Computed values

YZrN2 (R-3m) | r²SCAN | modulus of rigidity (G) 151 GPa | Young's modulus (Y) 367 GPa